{"compound": "Ba2Br5", "space_group": "Ibam, #72", "method": "HSE12s", "calculated bandgap [eV]": 0.00}
{"compound": "ordered Hf0.75Zr0.25C", "space_group": "Pm-3m, #221", "method": "HSE06 hybrid DFT", "calculated bandgap [eV]": 0.00}
{"compound": "Ta2W2MoN5", "space_group": "P3m1, #156", "system": "uniaxial strain ∥ [0001]: +0.8%", "method": "MS-PBEl", "calculated bandgap [eV]": 0.00}
{"compound": "ZnSnO3 (zinc tin trioxide)", "space_group": "C2/m, #12", "method": "DFT-LDA", "calculated bandgap [eV]": 1.44, "experiment": "ZnSnO3 (phase not stated): band gap 3.5 eV (1e+20 carriers per cm³)"}
{"compound": "CsPbBr3 (caesium lead bromide)", "space_group": "R-3c, #167", "method": "evGW0@r2SCAN", "calculated bandgap [eV]": 3.35}
{"compound": "NaBaSb", "space_group": "F-43m, #216", "method": "DFT (PBEsol)", "calculated bandgap [eV]": 1.23}
{"compound": "antifluorite dipotassium monosulfide", "system": "uniaxial strain ∥ [111]: +1%", "method": "HSE06@PBE", "calculated bandgap [eV]": 3.34}
{"compound": "Cs2RbBr3F6", "space_group": "C2/m, #12", "method": "PBEsol+D3(BJ)", "calculated bandgap [eV]": 3.03}
{"compound": "CsZnGaF6", "space_group": "P312, #149", "method": "DSH", "calculated bandgap [eV]": 11.81}
{"compound": "ordered MgSe0.2S0.4Te0.4", "space_group": "Imm2, #44", "method": "revTPSS", "calculated bandgap [eV]": 1.96}
{"compound": "ordered In0.5Al0.5P0.75As0.25", "space_group": "R3m, #160", "system": "under biaxial strain of +3% in the (0001) plane, other dimensions fixed", "method": "HSE06 hybrid DFT", "calculated bandgap [eV]": 1.41}
{"compound": "ordered Cd0.4Mg0.6S0.2Te0.8", "space_group": "R3m, #160", "method": "AM05", "calculated bandgap [eV]": 0.87}
{"compound": "MgSe (magnesium selenide)", "space_group": "R3m, #160", "method": "DFT (PBEsol)", "calculated bandgap [eV]": 2.52, "experiment": "MgSe (zinc blende, F-43m): band gap 4.05 eV (300 K)"}
{"compound": "ordered Cs2SiAs1.5P0.5", "space_group": "Cm, #8", "method": "r2SCANh", "calculated bandgap [eV]": 1.98}
{"compound": "WSiO4", "space_group": "I4_1md, #109", "method": "HSE06 hybrid DFT", "calculated bandgap [eV]": 1.86}
{"compound": "V6Zn2C", "space_group": "I4/mmm, #139", "method": "HSE06 hybrid DFT", "calculated bandgap [eV]": 0.00}
{"compound": "Pb3Hg2Se3Te2", "space_group": "Cm, #8", "method": "mTASK", "calculated bandgap [eV]": 0.00}
{"compound": "beta-disodium disulfide", "method": "PBE0@PBE", "calculated bandgap [eV]": 3.08}
{"compound": "MoB3 (molybdenum triboride)", "space_group": "R-3m, #166", "method": "HSE12s", "calculated bandgap [eV]": 0.00}
{"compound": "Sr2La2O2S3", "space_group": "C2/m", "method": "optB86b-vdW", "calculated bandgap [eV]": 2.33}
{"compound": "ordered W0.25Mo0.75S1.5Te0.5", "space_group": "P3m1, #156", "system": "+1.2% (0001) biaxial strain", "method": "M05", "calculated bandgap [eV]": 1.43}
{"compound": "CaCuO2", "space_group": "P4/mmm", "system": "+1.6% biaxial strain in the (110) plane", "method": "HSE06 hybrid DFT", "calculated bandgap [eV]": 0.00, "experiment": "unstrained CaCuO2 (P4/mmm): band gap 1.5 eV"}
{"compound": "CaLaZr2O6", "space_group": "R32, #155", "system": "same cell size and shape as CaLaTi2O6", "method": "HSE12s+SOC", "calculated bandgap [eV]": 0.00}
{"compound": "Ba3PtO4", "space_group": "I4/mmm, #139", "system": "+1% (001) biaxial strain", "method": "BEEF-vdW", "calculated bandgap [eV]": 2.05}
{"compound": "InGaZnO4 (indium gallium zinc oxide)", "space_group": "R3m, #160", "system": "uniaxial strain ∥ [0001]: +1%", "method": "HSE06 hybrid DFT", "calculated bandgap [eV]": 2.97, "experiment": "unstrained InGaZnO4 (phase not stated): band gap 3.4 eV"}
{"compound": "SrAlSiO4F", "space_group": "C2/c, #15", "method": "DFT-LDA", "calculated bandgap [eV]": 4.99}
{"compound": "FrPbF3", "space_group": "Pm-3m, #221", "method": "DSH", "calculated bandgap [eV]": 5.52}
{"compound": "TiRuPdGa", "space_group": "I-4m2, #119", "system": "same cell size and shape as ZrRuPdGa", "method": "DFT-LDA", "calculated bandgap [eV]": 0.00}
{"compound": "SrMgOTe", "space_group": "P63mc", "method": "r2SCAN+D3(BJ)-ATM", "calculated bandgap [eV]": 2.89}
{"compound": "In2AlN3", "space_group": "I-4m2", "system": "+1.5% biaxial strain in the (001) plane, other dimensions held", "method": "HSE06 hybrid DFT", "calculated bandgap [eV]": 1.43}
{"compound": "Y3Au2Ga", "space_group": "P4/mmm", "method": "HSE03", "calculated bandgap [eV]": 0.00}
{"compound": "chalcopyrite MgSnP2", "system": "uniaxial strain ∥ [110]: +1.2%", "method": "r2SCAN meta-GGA", "calculated bandgap [eV]": 1.72}